DFT results

r²SCAN run on Cd2GeO4 (I-42m) finished: lowest zone-center optical phonon frequency (negative if imaginary) = 88.52 cm⁻¹, average electronic part of the relative permittivity = 3.481, isotropically averaged refractive index n(λ → ∞) = 1.866, refractive index difference ne − no = -0.038
GFN1-xTB (tight binding) run on Co2NiRuSi8 (P4/mmm) (remark: doubtful: it relaxed to a cell whose proportions differ from the given one's by over 8%) finished: Voigt–Reuss–Hill shear modulus = 29.20 GPa, Young's modulus E in the Hill approximation = 81.59 GPa, C11 = 187.5 GPa, C12 = 114.0 GPa, C13 = 127.8 GPa, C33 = 126.3 GPa
PBEsol run on HW (P63/mmc), biaxially strained by -1.5% in the (0001) plane finished: density of states N(E) averaged over approximately EF ± 0.2 eV = 0.339 states/eV per atom, Fermi velocity averaged over the Fermi surface = 4.848 10⁵ m/s, strain energy = 7.605 meV atom⁻¹, average in-plane stress (σxx + σyy)/2 (tensile > 0) = -9.105 GPa
r²SCAN run on AuMg3Si2Y3 (P-62m) finished: E_form = -0.76 eV atom⁻¹
r²SCAN run on θ-NTa finished: a-axis length = 2.940 Å, lattice parameter c = 2.889 Å, density ρ = 14.97 g/cm3, mean NN distance = 2.229 Å, mean separation ⟨d⟩ between tantalum and its 6 closest neighbors = 2.229 Å [experiment: a = 2.925, c = 2.876 Å (δ, WC type, N-deficient, TaN0.80-TaN0.90); NTa (hexagonal, P-62m): density = 14.1 g/cm³ (directly measured, not X-ray density)]
PET-OMat-S (machine-learned potential) run on Ti4CoP (I422) (remark: without LO-TO splitting) finished: ω_max(Γ) = 376 cm⁻¹
LDA run on C5PbSi4 (Imm2) (remark: doubtful: it includes the strain energy of another functional's geometry) finished: E_form = 0.16 eV atom⁻¹
LDA run on Al3Ga5Sb8 (Amm2) finished: average electron effective mass = 0.02 m0
HISS+SOC run on CaSe6Sr (P-4), keeping the SrCaS6 lattice finished: calculated Eg^dir = 2.394 eV
vdW-DF-cx run on C4SiTi2V (P3m1), -1.5% [11-20] uniaxial strain finished: density of states N(E) averaged over approximately EF ± 0.2 eV = 0.345 states/eV per atom
PBEsol run on C5HfMo2Si2 (P3m1), keeping the TiMo2Si2C5 lattice finished: density of states N(E) averaged over approximately EF ± 0.2 eV = 0.347 states/eV per atom
r2SCAN+SOC run on Au4La5YZn2 (I4mm) finished: volume per atom = 26.0 Å³/atom
PBEsol run on AlNaSe4Sn (I-4) (remark: doubtful) finished: directional harmonic mean hole mass ⟨1/mh*⟩⁻¹ = 1.541 m0
HSE06 run on Au2Bi2Cs3K (Pm) finished: calculated electronic band gap = 1.23 eV
PET-OMat-S (machine-learned potential) run on AlNi4Sb (F-43m) finished: bulk modulus B = 147 GPa
PET-MAD-S 1.6 (machine-learned potential) run on MoNbP3Ti (R3) finished: E_form = -1.04 eV atom⁻¹
r²SCAN run on Ga2Sb (P63/mmc), under uniaxial strain of +2.4% in the [0001] direction, other dimensions fixed finished: density of states N(E) averaged over approximately EF ± 0.2 eV = 0.372 states/eV per atom, applied uniaxial stress (σ > 0 for tension) = 1.780 GPa
HSE06 run on LiSScTe (R-3m) finished: calculated electronic band gap = 2.21 eV
PBEsol run on Na2CaSnSTe3 (Cm) (remark: doubtful) finished: average electronic part of the relative permittivity = 5.306, isotropically averaged refractive index n(λ → ∞) = 2.304
SOGGA run on AgBa2CuN (P4/mmm) finished: density of states N(E) averaged over approximately EF ± 0.2 eV = 0.560 states/eV per atom
BEEF-vdW run on C4GeHfTi2 (P3m1) finished: E_form = -0.09 eV atom⁻¹
PBEsol on HSE06 bands+SOC run on Al2NP (Pmc21) finished: 300 K electron mobility averaged over x, y and z = 796.2 cm²/(V s), 300 K hole mobility μp, avg. over crystal directions = 115.1 cm²/(V s)
r²SCAN run on BaS4W (I41/amd) finished: density ρ = 3.840 g/cm3, mean NN distance = 2.360 Å, a-axis length = 9.867 Å, lattice parameter c = 7.986 Å, average S-site bond length (first coordination sphere) = 2.189 Å
PBEsol run on As4IrNiRu2Sr2 (C222), (010)-plane biaxial strain: -3.6%, cell clamped out of plane finished: density of states N(E) averaged over approximately EF ± 0.2 eV = 0.479 states/eV per atom, strain energy = 41.43 meV atom⁻¹, average in-plane stress (σxx + σyy)/2 (tensile > 0) = -10.60 GPa
rSCAN run on Ba4Zn2As3P (Cm) (remark: doubtful: it includes the strain energy of another functional's geometry) finished: E_form = -1.13 eV atom⁻¹
HSE06 run on Ge2O7SnZr (C2) (remark: without LO-TO splitting) finished: ω_max(Γ) = 901 cm⁻¹
HSE06 run on Mg3SeTe3Zn (Cm), (100)-plane biaxial strain: +1.5%, cell clamped out of plane (remark: without LO-TO splitting) finished: ω_max(Γ) = 278 cm⁻¹
r²SCAN run on La6P2S3Se (C2) finished: density of states N(E) averaged over approximately EF ± 0.4 eV = 0.452 states/eV per atom, max. Γ phonon freq. (computed cell) = 271.9 cm⁻¹, enthalpy of mixing ΔH_mix from the Immm end members La3PSe2 and La3PS2 = 2.877 meV atom⁻¹
PBEsol run on Ga2Al2BN5 (Imm2) finished: volume per atom = 9.8 Å³/atom
MACE-MPA-0 (machine-learned potential) run on CaGeSe2 (Pm) finished: lowest zone-center optical phonon frequency (negative if imaginary) = 59.45 cm⁻¹
evGW0@r2SCAN run on As2B3Sb (I-4m2), (001)-plane biaxial strain: +2%, cell clamped out of plane finished: calculated electronic band gap = 1.39 eV
HSE06 run on Hf2ZrN (Cmmm), -1.2% uniaxial strain along [010] (remark: without LO-TO splitting) finished: ω_max(Γ) = 637 cm⁻¹